DFT results

unsupported orthorhombic TiO2(100) film (α-PbO2 type, Pbcn, 2 cation layers), indexing cell: 4.5 × 5.5 × 4.9 Å, adsorbates: none
functional: r2SCAN on r2SCAN+rVV10 geometries
remark: not checked against measurements; the film left that phase as it relaxed, and what it became depends on the search; these methods wrongly put other TiO2 phases below rutile
total energy minus that of the bulk rutile (P42/mnm) phase: 1126.6 meV per cation